| Formula | Space group | Case | Functional | E_vac − EF [eV] | expt. |
|---|---|---|---|---|---|
| BaSrAs₆ | Cm | (100) slab, half a plane of As termination above 2 As and Ba | r2SCAN+rVV10 | 4.06 | - |
| La2Rh6B | Fm-3m | (110) surface, ending in La2Rh2B over 4 Rh | r²SCAN | 2.98 | - |
| L21 Ni₂MnIn | - | (111) slab, Ni termination above In | r²SCAN | 4.37 | - |
| Sc₅Ge₂Te₂ | Cmce | (001) slab, half a plane of ScTe₂ termination above Ge | r²SCAN | 3.56 | - |
| Pr₅GeSi₂ | I4/mcm | (001) slab, half a plane of Ge termination above 2 Pr | r²SCAN | 3.22 | - |
| Ti₃Ni₄ | R3̄ | (112̄0) slab, 2 Ni termination above Ti | r²SCAN | 4.44 | - |
| Dy₂Mo₃Si₄ | P2₁/c | (100) slab, Si termination above Dy | r²SCAN | 4.16 | - |
| MgGa5O8 | F-43m | (111) surface, ending in half a plane of Ga over Ga and 3 O | r²SCAN | 5.03 | - |
| Ti₃CuO | Cmcm | (010) slab, Ti termination above 2 O | r²SCAN | 2.82 | - |
| ScPtIn | P6̄2m | (101̄0) slab, In termination above Pt | r²SCAN | 4.41 | - |
| VMo₂S₄ | C2/m | (001) slab, S termination above V | r²SCAN | 5.02 | - |
| Cr₃Pt | Pm3̄n | (111) slab, 3 Cr termination above Pt | r²SCAN | 3.95 | - |
| ZrSb | P2₁3 | (110) slab, Sb termination above ZrSb | r²SCAN | 4.49 | - |
| AgIn₂AsS₂ | I4̄m2 | (100) slab, AgIn₂AsS₂ termination above AgIn₂AsS₂ | r2SCAN+rVV10 | 4.80 | - |
| YScAl₄ | F4̄3m | (100) slab, Sc termination above 2 Al | r²SCAN | 3.25 | - |
| AgCuPSe₄ | I4̄ | (101) slab, Se termination above Ag | r2SCAN+rVV10 | 5.56 | - |
| ZrAu₃ | Pmmn | (021) slab, ZrAu₃ termination above ZrAu₃ | r²SCAN | 4.51 | - |
| TiWN2 | P4/mmm | (110) surface, ending in TiWN2 over TiWN2 | r²SCAN | 3.27 | - |
| Yb₃Cu₄Ge₄ | Immm | (001) slab, YbGe₂ termination above Yb | r²SCAN | 3.95 | - |
| Ta₄MoC₄ | I4/m | (110) slab, TaC termination above TaC and TaC | r²SCAN | 3.53 | - |
| manganese(III) sulfide | R3̄ | (0001) slab, 3 S termination above 3 Mn | r²SCAN | 5.94 | - |
| rock-salt indium arsenide | - | (110) slab, half a plane of InAs termination above InAs | r²SCAN | 4.51 | InAs (F-43m): work function = 4.9 eV (single crystal, (110) face, n-type) |
| SmZnTl | P63/mmc | (11-24) surface, ending in SmZnTl over SmZnTl | r²SCAN | 3.63 | - |
| Ca₂Pt₆B | Fm3̄m | (110) slab, 2 Pt termination above Ca₂Pt₂B | r²SCAN | 4.18 | - |
| Ni₃Cu | P6̄m2 | (0001) slab, Ni termination above Ni and Ni | r²SCAN | 4.90 | - |
| Co₂Al₉ | P2₁/c | (111) slab, Al termination above Al and 2 Al | r²SCAN | 4.09 | - |
| Li₁₃Sn₅ | P3̄m1 | (101̄0) slab, Li₅Sn termination above Li₄Sn₂ | r²SCAN | 3.33 | - |
| Zr₂CoH₅ | P4/ncc | (001) slab, 4 H termination above Co | r²SCAN | 4.46 | - |
| Zr₂Sn | Pnma | (210) slab, Sn termination above 2 Zr | r²SCAN | 4.09 | - |
| TiW3N4 | Pm-3m | (310) surface, ending in half a plane of W2N2 over TiWN2 | r²SCAN | 4.78 | - |
| HoCuIn | P6̄2m | (101̄0) slab, HoCuIn termination above In | r²SCAN | 4.03 | - |
| B82-Zr₂Al | - | (101̄0) slab, ZrAl termination above ZrAl | r²SCAN | 3.86 | - |